Calculated properties

| Formula | Symmetry | Method | Result |
|---|---|---|---|
| Sc$_2$HfSe$_4$ | Cmmm, #65 | r2SCAN | width of the hyperbolic range of photon energy 0.00 eV; chroma C* 19; lightness L* 49; redness a* -8; yellowness b* -18; least plasma energy over polarisations 3.64 eV |
| TlBa2BiAsF5 | P3m1 | rev-vdW-DF2 | volume 23.9 Å³/atom |
| LaAuSn | F-43m, #216 | r2SCAN | shear modulus 30 GPa; Young's modulus 80 GPa |
| Mg$_3$Cu$_8$Sn | R3m, #160 | r2SCAN | bulk modulus 110 GPa |